Computed values

When Cu1 F1 H1 O1 (P2$_1$/c) is calculated with a study of an altermagnet's splitting in HSE06 (with r²SCAN's k-mesh correction) (remark: from a coarse k-mesh), the average altermagnetic spin splitting (HSE06) is 0.071 eV.

We ran r²SCAN on InBr (Fm-3m) and found that its ΔE$_f$ is -0.71 eV atom⁻¹. When InBr (Cmcm) is measured, the formation enthalpy is -41.9 kcal/mol (298 K).

We ran PBE0 on Pb2MgF6 (I4/mmm) and found that its net magnetization is 0.00 Bohr magnetons per atom.

When Cl4 W1 (P-1) is calculated with r²SCAN+U+rVV10, the theoretical density is 4.37 g/cm³. Measurements on Cl4 W1 (C2/m) find a density of 4.624 g/cm³ (298 K).

We ran r²SCAN on O6 Rb2 Sn1 Te1 (P-31c) and found that its theoretical density is 5.07 g/cm³, its energy above the convex hull of competing phases is -18 meV per atom and its cohesive energy of the solid is 4.05 eV atom⁻¹.

When Cu2 K2 Te4 Zr1 (P4$_2$/nnm) is calculated with HSE06, the calculated electronic band gap is 2.17 eV.

We ran r²SCAN on MgMnN2 (I-42d) and found that its ΔE$_f$ is -0.60 eV atom⁻¹.

We ran r²SCAN+rVV10 on C32 F21 K7 Si3 (P1) and found that its net magnetization is 0.00 Bohr magnetons per atom.

When As2 Ba2 Hg1 (Ibam) is calculated with r²SCAN+rVV10, the ΔE$_f$ is -1.04 eV atom⁻¹.

We ran GGA-PBE on Ce1 Ni5 Si3 (Cmcm) and found that its net magnetization is 0.08 Bohr magnetons per atom.

We ran r²SCAN on MgZn2N2 (P-3m1) and found that its r2SCAN electronic dielectric constant is 7.13.

When Sr3NiNb2O9 (P-3m1) is calculated with r²SCAN+U, the ΔE$_f$ is -3.04 eV atom⁻¹.